Simulation summary

Within RPBE on r²SCAN geometries, nickel interstitial in amorphous Ni55W45 (relaxation started from the biggest holes in the network, averaged over sites) (remark: not checked against measurements; a learned potential made the glass) is found to have a formation energy in the Ni-rich limit (bulk Ni reference) of 0.17 eV. Within PBEsol on r²SCAN geometries, Ge on C's site in ZrC (Fm-3m) (remark: not checked against measurements) is found to have a defect formation energy of dissolved Ge, carbon chemical potential from diamond, Ge from its bulk of 2.50 eV. Within optB86b-vdW on r²SCAN geometries, Ge on Mo's site in Mo2C (Pbcn) (rich limits set by the pure elements or spontaneous vacancies, ignoring other compounds) (remark: not checked against measurements) is found to have a solution energy of Ge under Mo-rich conditions, relative to bulk Ge of 2.81 eV and a solution energy of Ge under C-rich conditions, relative to bulk Ge of 2.53 eV. One He atom in TiSi2O6 with an amorphous structure (most stable site in a single supercell, center 3.2 Å from the nearest unperturbed host atom, shortest guest–host distance d(He–O) = 3.20 Å) was studied in PBE0-D3(BJ) on r²SCAN+rVV10 geometries (remark: not checked against measurements; a learned potential made the glass), where its solution energy E_sol (gas-phase reference, negative = bound) equals -0.06 eV. The Ar_i defect in IrAl (Pm-3m, No. 221) (preferred site, Ar with 4 Al and 2 Ir as neighbors, referenced to gas-phase Ar) was studied in RPBE on rescaled r²SCAN geometries (remark: not checked against measurements; the real crystal is probably full of vacancies, unlike this ideal one; the small cell strains the interstitial, raising its energy), where its E_sol (no ZPE) equals 14.31 eV and its ZPE-corrected solution energy (ZPE from r2SCAN) equals 14.38 eV. Within HSE06 on r²SCAN geometries, potassium interstitial in amorphous SnO2 (charge state q = +1, electron chemical potential at midgap, average over the cells' most stable sites) (remark: not checked against measurements; a learned potential made the glass) is found to have a solution energy with a gas-phase K atom as reference of -3.78 eV. Sb on N's site in HfN (Fm-3m) was studied in RPBE on r²SCAN geometries (remark: not checked against measurements), where its solution energy of Sb relative to bulk Sb and N2 equals 9.25 eV. Chlorine trapped by the zirconium vacancy in zirconium boride (ZrB2) (P6/mmm, No. 191) (Cl coordination: 4 B + 2 Zr, vacancy E_f included, Cl ref.: HCl with H2 evolved, Zr ref.: pure element) was studied in r2SCAN meta-GGA (remark: not checked against measurements), where its E_sol (no ZPE) equals 10.02 eV and its solution energy E_sol including zero-point energy equals 10.03 eV.